DFT results

We ran HSE06 with independent particles, at long wavelengths on CoSeCl (C2/m) and found that its zero-frequency IPA birefringence from the HSE06 band structure is 0.279 and its static refractive index (HSE06, independent-particle approximation) is 2.69. We ran r2SCAN+rVV10 on α-SrAl2O4 and found that its calculated density is 3.60 g cm⁻³, its energy relative to the most stable decomposition products is -1 meV atom⁻¹ and its atomisation energy per atom is 6.33 eV per atom.